{"formula": "O adatom on Ru(10-15) precovered with 8.9 O atoms per nm²", "case": "1.69 nm² cell", "xc": "optB88-vdW//rev-vdW-DF2", "remark": "the same calculation in rev-vdW-DF2 missed its lab check on clean surfaces; the layer rearranges into a lower form than its reference; the search may have missed a lower arrangement of the layer; the clean surface's cell may differ in width", "ΔΔE_ads vs. clean surface (positive = weaker binding) [eV]": 1.09}